DFT results

Within r²SCAN on r²SCAN+rVV10 geometries, a Hf atom (bonded to 4 Cl, and to O and F of the surface) of intact adsorbed HfCl4 on fluorinated monoclinic HfO2(001) surface with 7.6 bridging F atoms per nm² (adsorption density 0.95 nm⁻²) (remark: one of several forms of this termination; the surface is metastable, as it has a lower form) is found to have an initial-state Bader charge of Hf (no core hole) of 2.45 e, a Bader charge of Hf with the core hole (hole charge included) of 2.49 e and a gain in QTAIM electron population of the adsorbate due to the core hole (exaggerates the charge transfer) of 0.26.